DFT results

At the r²SCAN level, an In atom (bonded to 6 O; 3.94 Å from the defect) at interstitial H (charge +1; as a hydroxyl; nearest metals Zn at 2.4 Å, In at 2.5 Å, Zn at 2.5 Å, Ga at 2.6 Å and Zn at 2.7 Å) in non-crystalline In–Ga–Zn oxide with [In]:[Ga]:[Zn] = 3:2:1 (remark: not checked against measurements; a learned potential made the glass; without the cell's charged background, about 0.2 eV higher per unit of positive charge; with the core hole its sign may differ) shows an In 1s binding energy shift in the initial-state approximation, relative to the In mean in the pristine film of 0.43 eV and a ΔEB(In 1s, initial state) with respect to the same site in the defect-free cell of 0.15 eV. According to r²SCAN, an In atom (with a share of the trapped electrons; neighbours O at 2.06, 2.13, 2.19 and 2.29 Å; nearest metal In at 2.93 Å; 2.93 Å from the defect) at interstitial H (charge -1; as a hydroxyl; nearest metals In at 2.4 Å, In at 2.6 Å, In at 2.6 Å, In at 2.9 Å and In at 2.9 Å) in amorphous In2O3 (remark: not checked against measurements; a learned potential made the glass; it may ionize in a larger cell; metals trap two of the electrons, and in HSE06 such forms are almost never as stable as charge +1; includes a lasting rearrangement of the glass; without the cell's charged background, about 0.2 eV higher per unit of positive charge; with the core hole its sign may differ) has an In 1s binding energy shift in the initial-state approximation, relative to the In mean in the pristine film of 0.25 eV and a ΔEB(In 1s, initial state) with respect to the same site in the defect-free cell of 0.35 eV. At the r²SCAN level, an In atom (bonded to 7 O; to 6 O without the defect; 3.81 Å from the defect) at interstitial H (charge +1; as a hydroxyl; nearest metals Ga at 2.5 Å, In at 2.7 Å, In at 2.8 Å, Ga at 3.1 Å and In at 3.1 Å) in amorphous In-Ga-O with In:Ga = 2:1 (remark: not checked against measurements; a learned potential made the glass; includes a lasting rearrangement of the glass; without the cell's charged background, about 0.2 eV higher per unit of positive charge; with the core hole its sign may differ) shows an In 1s binding energy shift in the initial-state approximation, relative to the In mean in the pristine film of -0.01 eV and a ΔEB(In 1s, initial state) with respect to the same site in the defect-free cell of 0.10 eV. At the r²SCAN level, an In atom (bonded to 6 O; 2.70 Å from the defect) at interstitial H (charge +1; as a hydroxyl; nearest metals Ga at 2.5 Å, In at 2.5 Å, Ga at 2.7 Å, In at 2.7 Å and Ga at 3.0 Å) in amorphous In-Ga-O with In:Ga = 3:1 (remark: not checked against measurements; a learned potential made the glass; includes a lasting rearrangement of the glass; without the cell's charged background, about 0.2 eV higher per unit of positive charge; with the core hole its sign may differ) shows an In 1s binding energy shift in the initial-state approximation, relative to the In mean in the pristine film of -0.27 eV and a ΔEB(In 1s, initial state) with respect to the same site in the defect-free cell of -0.07 eV. At the r²SCAN level, an In atom (bonded to 6 O; 2.62 Å from the defect) at interstitial H (charge -1; as a hydroxyl; nearest metals In at 2.6 Å, In at 2.7 Å, In at 2.7 Å, In at 2.8 Å and In at 2.9 Å) in non-crystalline In–Ga–Zn oxide with [In]:[Ga]:[Zn] = 2:3:1 (remark: not checked against measurements; a learned potential made the glass; it may ionize in a larger cell; metals trap two of the electrons, and in HSE06 such forms are almost never as stable as charge +1; includes a lasting rearrangement of the glass; without the cell's charged background, about 0.2 eV higher per unit of positive charge; with the core hole its sign may differ) shows an In 1s binding energy shift in the initial-state approximation, relative to the In mean in the pristine film of -0.49 eV and a ΔEB(In 1s, initial state) with respect to the same site in the defect-free cell of -0.07 eV. According to r²SCAN, an In atom (bonded to 6 O; 3.99 Å from the defect) at an O vacancy holding one H (charge -1; as H on metal; the missing O was bonded to 3 In and 1 Zn; nearest metals In at 1.8 Å, In at 2.3 Å, Zn at 2.7 Å, In at 3.7 Å and In at 3.8 Å) in amorphous In-Zn-O with In:Zn = 2:1 (remark: not checked against measurements; a learned potential made the glass; it may ionize in a larger cell; metals trap two of the electrons, and in HSE06 such forms are almost never as stable as charge +1; without the cell's charged background, about 0.2 eV higher per unit of positive charge; with the core hole its sign may differ) has an In 1s binding energy shift in the initial-state approximation, relative to the In mean in the pristine film of 0.34 eV and a ΔEB(In 1s, initial state) with respect to the same site in the defect-free cell of 0.12 eV. At the r²SCAN level, an In atom (bonded to 5 O; 3.63 Å from the defect) at an O vacancy holding one H (charge -1; as H on metal; the missing O was bonded to 4 In; nearest metals In at 2.0 Å, In at 2.0 Å, In at 2.5 Å, In at 2.5 Å and Zn at 3.4 Å) in non-crystalline In–Ga–Zn oxide with [In]:[Ga]:[Zn] = 10:1:1 (remark: not checked against measurements; a learned potential made the glass; it may ionize in a larger cell; metals trap two of the electrons, and in HSE06 such forms are almost never as stable as charge +1; without the cell's charged background, about 0.2 eV higher per unit of positive charge; with the core hole its sign may differ) shows an In 1s binding energy shift in the initial-state approximation, relative to the In mean in the pristine film of -0.28 eV and a ΔEB(In 1s, initial state) with respect to the same site in the defect-free cell of -0.01 eV. According to r²SCAN, an In atom (bonded to 6 O; 3.99 Å from the defect) at interstitial H (charge -1; as H on metal; nearest metals Ga at 1.7 Å, In at 1.9 Å, Ga at 2.9 Å, Ga at 3.0 Å and In at 3.5 Å) in amorphous In-Ga oxide (In:Ga = 1:1) (remark: not checked against measurements; a learned potential made the glass; usually not the lowest form at this charge; without the cell's charged background, about 0.2 eV higher per unit of positive charge; with the core hole its sign may differ) has an In 1s binding energy shift in the initial-state approximation, relative to the In mean in the pristine film of -0.25 eV and a ΔEB(In 1s, initial state) with respect to the same site in the defect-free cell of -0.03 eV. At the r²SCAN level, an In atom (bonded to 6 O; 3.85 Å from the defect) at interstitial H (charge +1; as a hydroxyl; nearest metals Ga at 2.4 Å, In at 2.6 Å, In at 2.7 Å, Zn at 2.8 Å and In at 3.0 Å) in amorphous In-Ga-Zn oxide (In:Ga:Zn = 3:1:1) (remark: not checked against measurements; a learned potential made the glass; without the cell's charged background, about 0.2 eV higher per unit of positive charge; with the core hole its sign may differ) shows an In 1s binding energy shift in the initial-state approximation, relative to the In mean in the pristine film of -0.15 eV and a ΔEB(In 1s, initial state) with respect to the same site in the defect-free cell of 0.08 eV.